Calculated properties

Calculations on Si$_{11}$As$_{4}$ in F$\bar{4}$3m, #216 with r2SCAN yield a density of 3.22 g/cm³ and a cohesive energy of 4.21 eV/atom. Calculations on ZrTcGe in P$\bar{6}$2m, #189 with PBEsol yield a bulk modulus of 198 GPa. With r2SCAN, we obtain for BaZn$_{4}$Sc$_{2}$O$_{8}$ in P2/m, #10 a computed band gap of 2.74 eV. With HSE06, we obtain for Sr$_{3}$SnI$_{2}$ in C2/c, #15 a computed band gap of 0.71 eV.